Simulation summary

* Ac2Al5Cd3 (#115): r2SCAN shear modulus 42 GPa, Young's modulus 104 GPa
* SbSeSn2 (#166): r2SCAN spin polarisation of the current, negative for the minority spin 0.00 %, lowest plasma frequency of any direction 5.98 eV, highest plasma frequency of any direction 6.23 eV, resistivity times mean free path 11.0 10⁻¹⁶ Ω m², resistivity times mean free path, along the best axis 10.7 10⁻¹⁶ Ω m², resistivity times mean free path, along the worst axis 11.5 10⁻¹⁶ Ω m²
* CdO2 (cadmium peroxide) (#58): HSE06 calculated least direct gap 2.85 eV
* NaCd14In (Amm2): r2SCAN highest vibration at Γ, without the longitudinal shift 244 cm⁻¹, lowest optical vibration -13 cm⁻¹
* In3MgP5Sn (#20): DD-r²SCANH with spin-orbit coupling calculated band gap 1.84 eV
* Nb3Bi (Pm-3n): r2SCAN formation energy -0.05 eV/atom
* Mo7Se18V3 (#166): r2SCAN formation energy -0.76 eV/atom
* AsBiDySbSe6 (#11): r²SCAN+rVV10 (remark: 4f moments left out) magnetic moment 0.00 μB/atom
* CsScHf7O16 (P1): r²SCAN0 density 7.48 g/cm³, energy above competing phases 38 meV/atom
* BaO6SrV2 (#194): r2SCAN magnetic moment 0.20 μB/atom
* Li11Nb12O36 (#1): HSE06 calculated band gap 2.37 eV
* Zn2SnS2Cl4 (P-4m2), gap: HSE06, wavelength: 299, thickness: 500: r²SCAN+rVV10 calculated Kane energy of the transition across the least direct gap 1.23 eV
* CdCu2Mg2Te4 (#164): r²SCAN+rVV10 density 6.16 g/cm³, energy above competing phases 98 meV/atom, cohesive energy 3.08 eV/atom
* Ir3RhS6 (#2), temperature: 300: Boltzmann equation in r²SCAN mean lattice thermal conductivity in r2SCAN at 300 K 22.5 W/(m K), lattice thermal conductivity in its worst direction at 300 K by the Boltzmann equation in r2SCAN 18.28 W/(m K), ratio of the best direction's lattice thermal conductivity to the worst's at 300 K by the Boltzmann equation in r2SCAN 1.41, mean width of the phonons, as a share of their frequency, at 300 K by the Boltzmann equation in r2SCAN 0.34 %, share of the lattice thermal conductivity that is tunnelling between modes at 300 K by the Boltzmann equation in r2SCAN 0.57 %
* GaInIr2W2 (#115), temperature: 300: Boltzmann equation in PET-MAD, on a structure that the potential relaxed and DFT didn't mean lattice thermal conductivity at 300 K by the Boltzmann equation in a learned potential 8.94 W/(m K), lattice thermal conductivity in its best direction at 300 K by the Boltzmann equation in a learned potential 9.26 W/(m K), lattice thermal conductivity in its worst direction at 300 K by the Boltzmann equation in a learned potential 8.28 W/(m K), ratio of the best direction's lattice thermal conductivity to the worst's at 300 K by the Boltzmann equation in a learned potential 1.12, mean lattice thermal conductivity with one isotope of each element at 300 K by the Boltzmann equation in a learned potential 8.97 W/(m K), mean width of the phonons, as a share of their frequency, at 300 K by the Boltzmann equation in a learned potential 0.88 %
* La4Ti2W7O27 (P321): r2SCAN bulk modulus 217 GPa
* AsSc2Te (#166), spin-orbit: if heavy: Ziman's formula (on r²SCAN's electron-phonon coupling, with PBEsol's spin-orbit correction) rise of the phonon-limited resistivity with temperature at 300 K in r2SCAN, with any correction for spin-orbit coupling 0.374 % per K
* Ag3NOF10 (P1), (20-1) surface: r²SCAN+rVV10 surface energy 0.26 J/m2
* B2S3Ta3 (#156): linear response in r²SCAN electron-phonon coupling λ 0.36
* BaCu2O4 (#88), temperature: 300: Boltzmann equation in PET-MAD, on a structure that the potential relaxed and DFT didn't mean lattice thermal conductivity at 300 K by the Boltzmann equation in a learned potential 6.23 W/(m K), lattice thermal conductivity in its best direction at 300 K by the Boltzmann equation in a learned potential 6.48 W/(m K), lattice thermal conductivity in its worst direction at 300 K by the Boltzmann equation in a learned potential 5.72 W/(m K), ratio of the best direction's lattice thermal conductivity to the worst's at 300 K by the Boltzmann equation in a learned potential 1.13, mean lattice thermal conductivity with one isotope of each element at 300 K by the Boltzmann equation in a learned potential 6.26 W/(m K), mean width of the phonons, as a share of their frequency, at 300 K by the Boltzmann equation in a learned potential 1.99 %
* Al2Bi2KNaSb6 (#31): r²SCAN+rVV10 bulk modulus 26 GPa
* Be2Sn2AsP3 (C2): AMSET without the carriers' screening of phonons (r²SCAN's bands fitted to HSE06's, with spin-orbit coupling) share of polar phonons in the pure crystal's scattering of holes at 300 K 95 %, ratio of the best axis's peak power factor with holes at 300 K by AMSET to the worst axis's at that doping 1.8, peak power factor with holes at 300 K by AMSET along the best axis 17.3 μW/(cm K²), conductivity with 10¹⁹ holes per cm³ at 300 K by AMSET 222 S/cm, mobility with 10¹⁹ holes per cm³ at 300 K by AMSET 139 cm²/(V s)
* Mn4CoPd3 (Im-3m): r2SCAN shear modulus 56 GPa, Young's modulus 149 GPa
* Al2As3Ga (#36): HISS calculated band gap by HISS 2.31 eV, calculated excess of the least direct gap over the band gap by HISS 0.19 eV
* CaFeO12P3Sn (#161): Boltzmann equation in the hybrid HSE06 share of the lattice thermal conductivity that is tunnelling between modes at 300 K by the Boltzmann equation in HSE06 27.37 %, mean width of the phonons, as a share of their frequency, at 300 K by the Boltzmann equation in HSE06 3.63 %
* HfLu3Pt4Sn4 (#189), (10-13) slab: r2SCAN surface energy 1.31 J/m2
* O4SbSc (#65), temperature: 300: Boltzmann equation in PET-MAD, on a structure that the potential relaxed and DFT didn't mean lattice thermal conductivity at 300 K by the Boltzmann equation in a learned potential 33.45 W/(m K), lattice thermal conductivity in its best direction at 300 K by the Boltzmann equation in a learned potential 50.54 W/(m K), lattice thermal conductivity in its worst direction at 300 K by the Boltzmann equation in a learned potential 19.50 W/(m K), ratio of the best direction's lattice thermal conductivity to the worst's at 300 K by the Boltzmann equation in a learned potential 2.59, mean lattice thermal conductivity with one isotope of each element at 300 K by the Boltzmann equation in a learned potential 33.64 W/(m K), mean width of the phonons, as a share of their frequency, at 300 K by the Boltzmann equation in a learned potential 0.96 %
* Ga5MgO8 (#212): r2SCAN formation energy -2.09 eV/atom
* As2LaRu2 (#139), (001) slab: r2SCAN surface energy 0.83 J/m2
* Mo2TcSi (P42/mmc), (111) surface: r2SCAN work function 4.25 eV
* wurtz-kesterite Ag2S4SiZn: r2SCAN volume 20.9 Å³/atom
* Cu3RbSe2 (#5): r²SCAN+rVV10 density 5.98 g/cm³, cohesive energy 3.62 eV/atom